CoTe [P63/mmc] / DFT (r2SCAN) (remark: With all its spins parallel, the crystal lies 9.5 meV per spin above this order in r2SCAN, which is far less than in the model. So its spins don't follow the model, and none of these values can be relied on) / asymptotic Curie temperature 146 K
LaMn$_4$Si$_2$ [Cmmm] / DFT (r2SCAN) / asymptotic Curie temperature -2060 K
Ta$_3$CrAl$_2$C$_2$ [P3m1] / DFT (r2SCAN) / asymptotic Curie temperature 271 K
Ba$_2$SrIrO$_6$ [Fm$\bar{3}$m] / DFT (r2SCAN) / asymptotic Curie temperature -279 K
Ca5Cu2Rh2O12 [P1] / DFT (r2SCAN) / asymptotic Curie temperature -89 K
Y$_8$Ni$_2$Ru [C2/m] / DFT (r2SCAN) / asymptotic Curie temperature 28 K
Fe$_2$Sc$_2$O$_7$ [Fd$\bar{3}$m] / DFT (r2SCAN) / asymptotic Curie temperature -183 K
ScTiAs [P4/nmm] / DFT (r2SCAN) / asymptotic Curie temperature 49 K
Eu$_3$SnI$_8$ [R$\bar{3}$m] / r²SCAN+U / asymptotic Curie temperature 6.1 K
CrTi$_2$O$_5$ [P$\bar{1}$] / DFT (r2SCAN) / asymptotic Curie temperature -17 K
La2Mn2C3 [C2/m] / DFT (r2SCAN) (remark: With all its spins parallel, the crystal lies 69 meV per spin above this order in r2SCAN, which is far more than in the model. So its spins don't follow the model, and none of these values can be relied on) / asymptotic Curie temperature 219 K
CoZr$_2$S$_4$ [Cm] / DFT (r2SCAN) / asymptotic Curie temperature 207 K